Simulation summary

According to HSE06 hybrid DFT, the complex formed by a Ga-site vacancy and Mg incorporated on the Ga sublattice in monoclinic Ga₂O₃ (on Ga bonded to 4 O at 1.84 Å on average and Ga bonded to 4 O at 1.84 Å on average, magnetization 1 μB per cell at charge +1 and 2 μB per cell at charge 0, not the lowest-energy form at charge 0) (remark: the same atoms are lower as another defect; one charge is never the lowest (negative U); the pair isn't bound at some charges; such values missed their lab check) has an E_rel (q = +1, from the q = 0 geometry) of 1.87 eV, a SHR in charge state +1, from the geometry of charge state 0 of 21, an effective vibrational energy ħΩ of the charge +1 state along the +1/0 configuration coordinate of 90 meV and an effective vibrational energy ħΩ of the charge 0 state along the +1/0 configuration coordinate of 30 meV.

At the DD-r2SCAN level, a P-site vacancy in zinc-blende GaP (spin magnetic moments of 1 and 0 μB in charge states 0 and -1, respectively) (remark: one charge is never the lowest (negative U); such values missed their lab check) shows an E_rel (q = 0, from the q = -1 geometry) of 0.54 eV and an E_rel (q = -1, from the q = 0 geometry) of 0.82 eV.

According to DD-r2SCAN, the complex formed by Te at a substitutional site and C at a substitutional site in c-Si (spin magnetic moments of 1 and 0 μB in charge states +1 and 0, respectively) (remark: such values missed their lab check) has an E_rel (q = +1, from the q = 0 geometry) of 0.12 eV, a SHR in charge state +1, from the geometry of charge state 0 of 3.3, an effective vibrational energy ħΩ of the charge +1 state along the +1/0 configuration coordinate of 35 meV, an E_rel (q = 0, from the q = +1 geometry) of 0.12 eV, a SHR in charge state 0, from the geometry of charge state +1 of 3.1 and an effective vibrational energy ħΩ of the charge 0 state along the +1/0 configuration coordinate of 37 meV.

At the HSE06 hybrid DFT level, C incorporated on the O sublattice in periclase (MgO) (spin magnetic moments of 2 and 3 μB in charge states +2 and +1, respectively) (remark: one charge is never the lowest (negative U); from an extrapolated curve; such values missed their lab check) shows an E_rel (q = +2, from the q = +1 geometry) of 2.54 eV and an E_rel (q = +1, from the q = +2 geometry) of 5.96 eV.